At the r²SCAN+rVV10 shifted to the HSE06 gap level, monoclinic CsSbCl4 (C2/m, monoclinic) shows an onset of direct absorption at 1 per μm of 4.64 eV, a calculated onset above band gap of 0.24 eV, an onset of direct absorption at 10 per μm of 4.66 eV, a direct absorption at 589 nm of 0.00 per μm and an efficiency of an ideal solar cell 0.5 μm thick by direct absorption of 0.0 %.
According to HSE06, AuVI6 (C2/m) has a sizes of the largest moments within atomic spheres (V) of 1.98 μB.
At the r2SCAN level, CaNiAl6 (P4/mmm) shows an electrons per atom (filled shells, Ni 3d) of 8.9, a band centre from the Fermi level (filled shells, Ni 3d) of -2.38 eV, an electrons per atom (filled shells, Al 3p) of 2.3 and a band centre from the Fermi level (filled shells, Al 3p) of -3.23 eV.
At the r²SCAN+rVV10 level, C12H13N3O2S (P-1) shows an electron mass (at 25° from [1−1−1]) of 1.3 m_e, an electron mass (at 17° from [111]) of 1.8 m_e and an electron mass (at 14° from [1−11]) of 4.2 m_e.
According to r2SCAN, MgGa4Al (P-6m2) has a nearest neighbours (Ga–Ga) of 2.59 Å, a nearest neighbours (Ga–Al) of 2.81 Å and a nearest neighbours (Mg–Ga) of 2.83 Å.
At the r2SCAN level, Mg3Ag3Al2 (Immm) shows a density of 5.28 g/cm³.
According to r2SCAN, tetragonal LaSc2In3 (P4/mmm, tetragonal) (remark: metallic, and in good metals electrons carry most of the heat) has a bulk over shear modulus of 2.34, a longitudinal sound speed of 3.96 km/s, a transverse sound speed of 2.07 km/s, a mean sound speed of 2.31 km/s, a Debye temperature of 236 K and a minimum lattice thermal conductivity of 0.53 W/(m K).
According to r2SCAN, monoclinic Ba2Cu2In (C2/c, monoclinic) has an interband ε2 (3 eV) of 6.8 and an interband ε2 (5 eV) of 4.0.
At the r²SCAN+rVV10 level, C4H4AgF4N2NbO (Cmce) (remark: elastically unstable) shows an elastic constant (C11) of 97.1 GPa, an elastic constant (C12) of 5.6 GPa, an elastic constant (C13) of 20.9 GPa, an elastic constant (C22) of 45.2 GPa, an elastic constant (C23) of 18.0 GPa and an elastic constant (C33) of 42.1 GPa.
At the r2SCAN level, Rh3Zn2Al (Cmmm) shows a formation energy of -0.7 eV/atom.
According to r2SCAN, monoclinic Rb2Au2Pb (C2/c, monoclinic) has a mean Bader basin volume (Rb) of 29.5 Å³, a mean Bader basin volume (Au) of 35.0 Å³ and a mean Bader basin volume (Pb) of 37.6 Å³.
According to r2SCAN, orthorhombic Y4O4S3 (Amm2, orthorhombic) has a hole mass (along b) of 0.45 m_e, a hole mass (along a) of 1.6 m_e and a hole mass (along c) of 3.4 m_e.
According to r2SCAN, monoclinic Nb2Pd8In (C2/m, monoclinic) has an interband ε2 (3 eV) of 21 and an interband ε2 (5 eV) of 7.6.
At the r2SCAN level, LiCa2Rh3 (R-3m) shows a formation energy of -0.4 eV/atom.
According to r2SCAN, rhombohedral Rb2CoPu3O12 (R-3m, rhombohedral) has a site moments (Co) of -0.05 μB.
At the r2SCAN level, orthorhombic Hf3TiPt2N (Immm, orthorhombic) shows a quadrupole coupling size (N) of 1.46 MHz and a highest NQR line (N) of 1.15 MHz.
At the r²SCAN+rVV10 level, triclinic C15H17N3OS (P-1, triclinic) shows an electron density of states mass of 6.2 m_e, an effective density of conduction states at 300 K of 3.9e+20 per cm³, a distance to the next conduction band of 0.03 eV, a hole mass of 2.2 m_e, a hole density of states mass of 6.6 m_e and an effective density of valence states at 300 K of 4.2e+20 per cm³.
According to r2SCAN, tetragonal NdNi2Ge2 (I4/mmm, tetragonal) has a formation energy of -0.7 eV/atom.
At the r2SCAN level, Hf2VPtN (P4/mmm) shows a unscreened plasma energy of free electrons of 3.06 eV, a least unscreened plasma energy over polarisations of 1.21 eV, a lowest plasmon of 10.72 eV, a sunlight absorbed by an opaque piece of 49 %, a daylight through a 10 nm film of 24 % and a width of hyperbolic range of 0.09 eV.
At the r2SCAN level, trigonal ordered Hf0.5Ti1.5N (P-3m1, trigonal) shows a resistivity times mean free path along worst axis of 16.7 ×10⁻¹⁶ Ω m².
At the r2SCAN level, tetragonal Ru4AlGe3 (P4/mmm, tetragonal) shows an elastic constant (C11) of 434 GPa, an elastic constant (C12) of 130 GPa, an elastic constant (C13) of 130 GPa, an elastic constant (C33) of 429 GPa, an elastic constant (C44) of 25.8 GPa and an elastic constant (C66) of 64.2 GPa.
At the r2SCAN level, orthorhombic NiIn5 (Pmma, orthorhombic) shows a bulk modulus of 60 GPa.
According to r²SCAN+rVV10, monoclinic YAg2Te3 (C2/m, monoclinic) has a states at the Fermi level per eV per atom of its element (Ag 4d) of 0.15, a states at the Fermi level per eV per atom of its element (Y 4d) of 0.21, a states at the Fermi level per eV per atom of its element (Te 5s) of 0.008 and a states at the Fermi level per eV per atom of its element (Te 5p) of 0.68.
According to r²SCAN shifted to the HSE06 gap, CuZrNS (R-3m) has a refractive index at long wavelengths of 2.88, an electronic permittivity of 8.31, a refractive index at 589 nm of 3.10, a birefringence at long wavelengths of 0.138, a birefringence at 589 nm of 0.165 and an onset of direct absorption at 1 per μm of 2.94 eV.